Q: What does HISS give for near-interface P_In in an Al2O3/InP(001) stack with an In-terminated InP surface (3.0 Å into the InP from interface 1, the upper cation-terminated (001) face of InP against Al2O3, at a site bonded to 4 P, Fermi level at the VBM of InP, against black P and tetragonal In) (remark: one site in one model; a hybrid's energy for a metal is a doubtful reference; not checked against measurements)?
A: The formation energy of the +1 charge state is 2.10 eV.

Q: What does HSE06 (relaxed in HSE06) give for F on O's site in amorphous InGaZnO4 (cooled at 270 K/ps) (mean over sites, Fermi level at the conduction band minimum, against ½F2 and ½O2) (remark: a learned potential made the glass; not checked against measurements; some of its traps are shallow in r2SCAN, and may ionise in a larger cell)?
A: The energy required to form the defect in charge state -1 is 0.36 eV.

Q: What does harmonic transition-state theory on RPBE//rev-vdW-DF2 give for the elementary step AlCl3* → AlCl2* + Cl* on the Al/Ni-terminated NiAl(110) surface precovered by 3.0 Me-amd nm⁻² (1.64 nm² cell, Me-amd: N,N'-dimethylacetamidinate) (remark: may be too fast, as any rise to the separated fragments isn't counted; the reactant is unbound in this method, so this means little)?
A: The log10 of the forward rate constant in s⁻¹ at 200 °C is 10.0, the log10 of the forward rate constant in s⁻¹ at 300 °C is 10.4 and the log10 of the forward rate constant in s⁻¹ at 400 °C is 10.7.

Q: What does RPBE give for Mg substituting for Cu at the (112)[1-10] symmetric tilt grain boundary in θ-CuAl2 (one solute atom per 0.83 nm²) (remark: not checked against measurements; the fracture surfaces are metastable)?
A: The ΔW_sep per solute atom (Rice-Wang), as-cleaved solute site, negative for embrittlement is -0.37 eV.

Task: estimate the r2SCAN+rVV10 on r2SCAN geometries result for one impact of a neutral 50 eV Ar atom on bare W(110) surface (angle to normal: 30°, impact parameters: 1.73 Å and 0.96 Å (two top-layer W atoms), slab temperature: 0 K, time: at max. force on projectile) (remark: not checked against measurements; one trajectory, not a mean).
Answer: potential energy referenced to the undisturbed surface and a distant projectile 33.08 eV

Q: What does r2SCAN with a full core hole give for an O atom (of a hydroxyl; neighbours Zn at 1.94 Å (which has 4 O), Zn at 2.03 Å (4 O), Zn at 2.26 Å (4 O); H at 0.983 Å; 0.98 Å from the defect) at interstitial H (charge +1; as a hydroxyl; nearest metals Zn at 2.2 Å, Zn at 2.4 Å, Zn at 2.4 Å, Zn at 2.7 Å and In at 2.7 Å) in In-Zn-O in the amorphous phase (In:Zn at. ratio 1:5) (remark: such values missed their lab check; a learned potential made the glass; includes a lasting rearrangement of the glass)?
A: The O K-edge XAS onset shift vs. the same atom in the defect-free structure is 1.46 eV and the O K-edge absorption centroid shift relative to the same atom without the defect is 0.85 eV.

Q: What does r2SCAN ΔSCF on r2SCAN+rVV10 geometries give for an N atom (in a molecule with no bond to the surface; bonded to 3 H; accepting an H bond from O, donating an H bond to O) of intact adsorbed NH3 on Si(100)-2×1 surface saturated with H–Si–Si–OH dimers, all oriented the same way within a row (coverage 0.85 × 10¹⁴ cm⁻²) (remark: the surface is metastable, as it has a lower form)?
A: The N 1s BE (vs. E_vac of the adsorbate-free surface, one-point calibration to experiment) is 404.19 eV.

Task: estimate the r2SCAN-D4//ωB97X-D3(BJ) result for SiHCl3 + GeH3 → SiHCl2 + GeH3Cl (abstraction, gas phase).
Answer: reaction enthalpy ΔH_r (298 K) 48.8 kJ mol⁻¹

Task: estimate the r2SCAN ΔSCF result for an As-on-B antisite defect paired with a Be atom occupying a B lattice site in c-boron arsenide (charge +1, atom: B with 4 As at 2.05 to 2.07 Å, 3.5 Å from the defect) (remark: such values missed their lab check, which had only other elements; one k-point can split like atoms by about 0.3 eV).
Answer: change in boron 1s binding energy from its perfect-crystal value 0.57 eV, B 1s BE shift due to initial-state effects, relative to the perfect lattice 0.59 eV and core-hole screening component of the boron 1s XPS chemical shift vs. the defect-free crystal -0.02 eV

Task: estimate the r²SCAN result for Ga_Al near the Al2O3/cation-terminated In0.5Ga0.5As(001) interface (3.3 Å into the amorphous Al2O3 from interface 2, the lower cation-terminated (001) face of In0.5Ga0.5As against Al2O3, at a site bonded to 5 O) (remark: one site in one model; shallow levels aren't counted; includes a wider rearrangement of the stack).
Answer: stable charge from the valence band maximum to the conduction band minimum of In0.5Ga0.5As 0.00 e

Q: What does r2SCAN+rVV10 give for the band of the bend of NH bonded to two Si (2 modes per cell) at the reacting site before the step Ru(chd)(CO)3 → Ru(chd)(CO)2* + CO (chd = 1,3-cyclohexadiene) on β-Si3N4(0001) with 6.0 NH2 and 6.0 NH per nm² (1.5 nm² cell) (remark: such values missed their lab check in r2SCAN+rVV10)?
A: The intensity-weighted average harmonic wavenumber is 1215 cm⁻¹ and the harmonic wavenumber with deuterium substituted for hydrogen is 1030 cm⁻¹.

Task: estimate the one-shot HSE06 on r2SCAN+rVV10 orbitals and geometries result for a freestanding (001)-oriented tetragonal Hf0.5Zr0.5O2 (P42/nmc) thin film with a thickness of 2 cation layers (orientation given in the axes of a 3.6 × 3.6 × 5.2 Å cell, Hf planes alternating with Zr planes, 2 H2O per surface, in-plane cell area 26 Å²) (remark: this method missed its lab check; it may have no barrier to the lower form; sensitive to the arrangement of H; only metastable; the k-mesh can miss a band edge).
Answer: ionization energy from the bulk VBM at the surface with the higher vacuum level 6.68 eV and ionisation energy I from bulk E_v at the face with lower E_vac 6.18 eV